Simulation summary

Task: estimate the DFT (r2SCAN) result for Ag2AlO(BO3) [P21].
Answer: enthalpy of formation -1.84 eV per atom

Task: estimate the r²SCAN+U+rVV10 result for tin(IV) selenite (Sn(SeO3)2) [P-3].
Answer: enthalpy of formation -1.18 eV per atom

Task: estimate the r²SCAN+rVV10 result for Sc2VTe5 [P-1].
Answer: enthalpy of formation -1.01 eV per atom

Task: estimate the DFT (r2SCAN) result for Hf3Mo2N3 [I4/mmm].
Answer: calculated energy gap 0.00 eV

Q: What does DFT (r2SCAN) give for TcMnOs6 [P-6m2]?
A: The largest local moment is 2.46 μ_B, the magnetic polarization J is 0.10 T, the absolute value of the spin polarization at EF is 29 % and the energetic preference for ferromagnetism over the lowest-lying alternative ordering is 36 meV per magnetic atom.

Task: estimate the DFT (r2SCAN) result for V4Pd3Cu [C222].
Answer: calculated energy gap 0.00 eV

Q: What does DFT (r2SCAN) give for Ca2Mg7Al3P9 [P63]?
A: The enthalpy of formation is -0.84 eV per atom.

Task: estimate the DFT-PBEsol result for V2Mn2C3 [R-3m].
Answer: cell volume per atom 9.1 Å^3/atom

Q: What does DFT (r2SCAN) give for K5HfO3N [Pbca]?
A: The enthalpy of formation is -1.56 eV per atom.

Task: estimate the r²SCAN+U result for Sr2YCoO5 [P21].
Answer: cell volume per atom 13.3 Å^3/atom

Q: What does r²SCAN+rVV10 give for SnSF2 [P1]?
A: The density is 4.33 g cm⁻³, the decomposition energy (negative if stable) is 48 meV per atom and the cohesive energy is 3.93 eV per atom.

Q: What does the RPA on a reaction (on r²SCAN's orbitals) give for Sr5CaRu3H18 [I-4m2]?
A: The energy required to liberate one H2 molecule at the RPA level is 1.86 eV per molecule.

Task: estimate the DFT (r2SCAN) result for LiGd2HI4 [Pmma].
Answer: cell volume per atom 28.6 Å^3/atom

Task: estimate the hybrid DFT (HSE06) result for Si2O3F2 [P6mm].
Answer: calculated energy gap 7.54 eV

Q: What does AMSET (on r²SCAN's bands) give for InGaSe2 [R3m] (light: sun, lifetime: 1, gap: HSE06, bands: semilocal)?
A: The μe in the photovoltaic cell is 603.5 cm² V⁻¹ s⁻¹ and the hole mobility in the cell is 107.3 cm² V⁻¹ s⁻¹.

Q: What does DFT (r2SCAN) give for FeOs2Al2 [I4/mmm]?
A: The magnetic moment is 0.00 μ_B/atom.

Task: estimate the DFT (r2SCAN) result for ZrNb3Mn4Si4 [Pm].
Answer: calculated energy gap 0.00 eV

Q: What does DFT (r2SCAN) give for Cu2RuWO6 [C2/m]?
A: The magnetic moment is 0.00 μ_B/atom.

Q: What does DFT (r2SCAN) give for CoPdGe [Cmcm]?
A: The magnetic moment is 0.00 μ_B/atom.

Q: What does hybrid DFT (HSE06) give for FeInO2F2 [I41md]?
A: The calculated energy gap is 3.58 eV.

Task: estimate the r²SCAN+rVV10 result for YInMo3O8 [R-3m].
Answer: magnetic moment 0.00 μ_B/atom

Q: What does r²SCAN+DMFT at 600 K with a fixed double counting give for Co5Rh4Be3 [P4/mmm] (double counting: fixed, bands: r2scan, kelvin: 600)?
A: The share of the density of states projected onto magnetic ions at the poorer gap edge in dynamical mean-field theory (0 if there is no gap or a wide band sets it) is 0.00 %.

Q: What does r²SCAN+rVV10 give for ZrAsF [P4/nmm]?
A: The density is 6.77 g cm⁻³, the decomposition energy (negative if stable) is 107 meV per atom, the cohesive energy is 5.60 eV per atom and the D(EF) is 0.08 per eV per atom.

Task: estimate the DD-RSH-CAM with spin-orbit coupling result for K3SnOF5 [P21].
Answer: calculated energy gap 8.35 eV